Calculated properties

TiRuO₃ in R3̄, no. 148; r2SCAN+U+rVV10; compression modulus 243 GPa
Zr₄GaSb in P6̄m2, no. 187; r²SCAN; compression modulus 115 GPa
CaSm₂Ga₂O₇ in Cc, no. 9; r²SCAN; compression modulus 160 GPa
Fe₈GaGe₂ in Immm, no. 71; r²SCAN; compression modulus 130 GPa
TaNF₂ in Pnma, no. 62; r2SCAN+rVV10; compression modulus 74 GPa
Rb2MgH4 in Pnma; r²SCAN; compression modulus 14 GPa
Ba3SrZr2Nb2O12 in R-3; r²SCAN; compression modulus 117 GPa
SrLaCuSe₃ in Pnma, no. 62; r2SCAN+rVV10; compression modulus 61 GPa
NaAlGe in P4/nmm, no. 129; r2SCAN+rVV10; compression modulus 43 GPa
GeS2 in I212121; r2SCAN+rVV10; compression modulus 33 GPa; vs lab value: GeS2 (amorphous): bulk modulus = 13.5 GPa
Li2Sr3Al2ON4 in P21/c; r²SCAN; compression modulus 93 GPa
YTeF in P6̄m2, no. 187; r2SCAN+rVV10; compression modulus 87 GPa